First-principles data

## rutile iridium(IV) oxide
LDA results
E_form: -1.3 eV per atom
lab value: formation enthalpy = -241.5 kJ/mol (298 K)

## Cs2K2OI2 (I4/mmm)
r2SCAN+D3(BJ) results
E_form: -1.7 eV per atom

## Li2CaPbBr6 (R3)
rSCAN results
remark: doubtful: it includes the strain energy of another functional's geometry
E_form: -1.8 eV per atom

## GeSb2SeTe3 (R3m)
vdW-DF2 results
E_form: -0.1 eV per atom

## SrAgIn2 (R3m)
r2SCAN+SOC results
E_form: -0.4 eV per atom

## YAgO2 (P63/mmc)
r²SCAN results
E_form: -2.5 eV per atom

## Sc2CdSi2 (P4/mbm)
SCAN results
E_form: -0.7 eV per atom

## Mg3ZrAg4 (P4/mmm)
SOGGA results
E_form: -0.2 eV per atom

## Al6BAs7 (R3m)
N12 results
E_form: -0.2 eV per atom

## Mg2AuGaS4 (I-42m)
HSE results
E_form: -1.0 eV per atom

## rock-salt germanium(II) sulfide (Fm-3m)
LDA results
E_form: -0.3 eV per atom
lab value: GeS (orthorhombic, Pnma): formation enthalpy = -69 kJ/mol

## ordered Ba0.25Sr0.5Ca0.25Se (P2/m)
r²SCAN results
E_form: -2.3 eV per atom

## ZrNbSi2O7 (C2)
LDA results
remark: doubtful: it includes the strain energy of another functional's geometry
E_form: -3.1 eV per atom

## CaLi4P2 (R-3m)
r2SCAN+SOC results
E_form: -1.0 eV per atom

## Mg2Zn5Se2Te5 (R3m)
r²SCAN results
E_form: -0.8 eV per atom

## zirconium sulfocarbide (Zr2CS) (R3m)
WC results
E_form: -1.5 eV per atom

## Ag4Cu4Bi3Sb (P-43m)
PBEsol+D3(BJ) results
remark: doubtful: it includes the strain energy of another functional's geometry
E_form: 0.2 eV per atom

## Ba6S5 (C2/m)
GGA-PBEsol results
E_form: -1.9 eV per atom

## Zr2CuAl (I4/mmm)
PET-MAD-S 1.6 (machine-learned potential) results
E_form: -0.3 eV per atom

## LaMo2Si2N (I4/mmm)
HSE results
E_form: -0.6 eV per atom

## ZrNbSi2Sb2 (P4mm)
HSE results
E_form: -0.6 eV per atom

## MoAu3 (P63/mmc)
rMS-RPBEl results
E_form: 0.3 eV per atom

## Sc4P3Se (Pm-3m)
HSE results
remark: doubtful: it includes the strain energy of another functional's geometry
E_form: -1.8 eV per atom

## CaPdH2 (R-3m)
vdW-DF-cx results
E_form: -0.5 eV per atom